Q: What does OFR2 give for the neutral Rh vacancy (V$_\text{Rh}$) in PtRh$_{3}$Sr$_{2}$ in R$\bar{3}$m, rhombohedral (24 atoms per supercell, pure elements as reference) (remark: doubtful: it includes the strain energy of another functional's geometry)?
A: The E$_{form}$ is 1.17 eV.

Q: What does r²SCAN+rVV10 give for a neutral Ta-on-Fe antisite (Ta$_\text{Fe}$) in FeVTa$_{6}$ in I4/mmm, tetragonal (32 atoms per supercell, pure elements as reference) (remark: doubtful: it includes the strain energy of another functional's geometry)?
A: The E$_{form}$ is 0.14 eV.

Q: What does HSE06 give for neutral interstitial Hg (Hg$_\text{i}$) in beta-Hg (32 atoms per supercell, pure elements as reference) (remark: doubtful: it includes the strain energy of another functional's geometry)?
A: The E$_{form}$ is 1.05 eV.

Q: What does PET-OMat-S (machine-learned potential) give for a neutral Ba-on-Na antisite in Na3Ba3AsSb2 in P-62m (27-atom cell, from the pure elements)?
A: The E$_{form}$ is 0.07 eV.

Q: What does HSE06 give for the neutral Si vacancy (V$_\text{Si}$) in Cu$_{2}$BaSi in R$\bar{3}$m, rhombohedral (32 atoms per supercell, pure elements as reference) (remark: doubtful: it includes the strain energy of another functional's geometry)?
A: The E$_{form}$ is 2.41 eV.

Q: What does optB86b-vdW give for a neutral Ge-on-Al antisite (site 1 of 3) in Al5Ge in Cmmm (36-atom cell, Al-rich) (remark: doubtful: it includes the strain energy of another functional's geometry)?
A: The E$_{form}$ is -0.03 eV.

Q: What does HSE06 give for a neutral U-on-Ba antisite (U$_\text{Ba}$) in ZnUBa$_{2}$O$_{6}$ in Fm$\bar{3}$m, cubic (40 atoms per supercell, pure elements as reference) (remark: doubtful: it includes the strain energy of another functional's geometry)?
A: The E$_{form}$ is -0.98 eV.

Q: What does HSE06 give for the neutral S vacancy (V$_\text{S}$) (5-fold site) in Sr$_{2}$SiS$_{4}$ in Ama2, orthorhombic (28 atoms per supercell, pure elements as reference)?
A: The E$_{form}$ is 3.55 eV.

Task: estimate the PBEsol result for a neutral Ga-on-Zr antisite (Ga$_\text{Zr}$) (8-fold site) in GaRu$_{4}$Zr$_{3}$ in P4/mmm, tetragonal (32 atoms per supercell, pure elements as reference).
Answer: E$_{form}$ 0.47 eV

Q: What does MS-B86bl give for a neutral Al vacancy (site 1 of 5) in Mo2NiAl9 in P1 (36-atom cell, from the pure elements) (remark: doubtful: it includes the strain energy of another functional's geometry)?
A: The E$_{form}$ is 1.55 eV.

Q: What does LDA give for the neutral Zn vacancy (V$_\text{Zn}$) (next to 4 Al and 8 Zn) in AlZn$_{3}$ in P4/mmm, tetragonal (in the aluminum-rich limit, using a cell of 32 atoms) (remark: doubtful: it includes the strain energy of another functional's geometry)?
A: The E$_{form}$ is 0.48 eV.

Q: What does MACE-MPA-0 (machine-learned potential) give for a neutral Ni-on-Ag antisite (Ni$_\text{Ag}$) in AgNi$_{3}$Co$_{4}$ in P2/m, monoclinic (32 atoms per supercell, pure elements as reference)?
A: The E$_{form}$ is -1.21 eV.

Q: What does MACE-MPA-0 (machine-learned potential) give for a neutral Ga vacancy (site 8 of 8) in In2Ga8P5Sb5 in Cm (40-atom cell, from the pure elements)?
A: The E$_{form}$ is 0.99 eV.

Q: What does PBEsol give for the neutral Mg vacancy (V$_\text{Mg}$) in TlHgYMg in F$\bar{4}$3m, cubic (32 atoms per supercell, pure elements as reference)?
A: The E$_{form}$ is 1.25 eV.

Task: estimate the vdW-DF2 result for a neutral Si-on-Fe antisite (Si$_\text{Fe}$) (site 3 of 6) in CoFe$_{14}$Si in Cmmm, orthorhombic (32 atoms per supercell, pure elements as reference) (remark: doubtful: it includes the strain energy of another functional's geometry).
Answer: E$_{form}$ -0.41 eV

Task: estimate the HSE06 result for a neutral H interstitial in Nb3C2 in R-3c (40-atom cell, C-rich) (remark: doubtful: it includes the strain energy of another functional's geometry).
Answer: E$_{form}$ -0.23 eV